Calculated properties

formula  symmetry  case  theory  remark  result
GaN(0001), with OH on three in four of the top Ga atoms and H2O on the rest  -  reaction O-H* + Si2Cl6 → O-Si(SiCl3)Cl2* + HCl (first ligand exchange; SiCl3 = trichlorosilyl), 1.05 nm² cell  RPBE//r²SCAN+rVV10  r2SCAN+rVV10 missed its lab check on barriers; the polar slab has an unscreened field  transition-state energy (relative to the separated reactants) 1.39 eV; overall barrier (largest rise from any state to a later one, desorption included) 1.39 eV
(101) surface of α-cristobalite SiO2 with a single-silanol density of 4.9 nm⁻²  -  C atom (in C8H17FeN2; bonded to 3 H and C; C-C 1.50 Å) of the adsorbed product of the step O-H* + Fe(iPr-amd)2 → O-Fe(iPr-amd)* + HiPr-amd (iPr-amd = N,N'-diisopropylacetamidinato), coverage 0.61 per nm²  r²SCAN+rVV10  the product may have lower forms  bond length C-H 1.09 Å; height above the adsorbate-free surface's top heavy atom 3.9 Å
hydrolysis of the In–O bond in the In2O3 cluster model In(OH)2(H2O)-OIn(OH)2(H2O) by H2O in aqueous solution  -  3 further explicit waters, in pure water, hydrolysis  LC-ωPBE-D3(BJ)/SMD//B3LYP-D4  this method missed its lab check; includes the metal's uptake of water; the metal may hold too few waters; forms with a further bridge, which can be much lower, were left out  Gibbs energy of the reactant complex relative to the separated reactants (25 °C) -44.6 kJ/mol; Gibbs energy of the transition state relative to the separated reactants (In-O breaks, 25 °C) -15.5 kJ/mol; Gibbs energy of the product complex relative to the separated reactants (25 °C) -23.1 kJ/mol
O-site C with added H close to the a-SiO2/a-InGaZnO4 interface  -  1.7 Å into the amorphous InGaZnO4 from interface 1  HSE06 hybrid DFT  one site in one model; includes a wider rearrangement of the stack; an unsure charge correction; its depth differs with its charge; the passivant doesn't stay bonded at the defect; a nearby site is lower; a lower state of another sort isn't counted; not checked against measurements  passivation reaction energy (negative if exothermic) exchanging atoms with H2 molecules (Fermi level at mid-gap of amorphous InGaZnO4) -1.87 eV
bond cleavage in adsorbed SiBr2I yielding SiBrI* + Br* on the Mo/Si termination of tetragonal MoSi2(110)  -  -  r²SCAN+rVV10//rev-vdW-DF2  not checked against measurements  reaction energy (each species adsorbed separately) -0.26 eV
reaction Ni(CH3C(O)CHC(CH2)O)(acac)* → Ni(acac)* + CH3C(O)CHC(CH2)O* on Ni/Si-terminated NiSi(010) (axes b < a < c)  -  acac: acetylacetonate  RPBE//rev-vdW-DF2  the surface itself rearranges; a lower path, on which other bonds change too, may exist; may include a sideways shift of the top layer, which this method favours  activation barrier from the adsorbed reactant 0.40 eV
Fe monomer on W(211)  -  -  transition-state theory on RPBE with PBEsol's prefactor  the same calculation in r2SCAN+rVV10 missed its lab check on barriers  rate per path of hopping in the easiest direction (25 °C) 7000 s⁻¹; rate per path of hopping in the easiest direction (100 °C) 380000 s⁻¹; rate per path of hopping in the easiest direction (250 °C) 3.6e+07 s⁻¹; rate per path of hopping in the easiest direction (400 °C) 4.5e+08 s⁻¹
diamond cubic Si  Fd-3m, No. 227  interstitial O atom complexed with a substitutional Te dopant, charge +1, spin 1/2, about Cs symmetry, nucleus: Si with 4 Si at 2.35 to 2.36 Å, 5.75 Å from the atom with the most spin, mean of 2 alike, the higher in isotropic coupling's size of 2 such  r²SCAN on HSE06 geometries  probably depends on the cell's size; the isotropic part lacks core polarization  isotropic ²⁹Si hyperfine coupling a -21.8 MHz; axial ²⁹Si hyperfine coupling b (A∥ = a + 2b) -0.42 MHz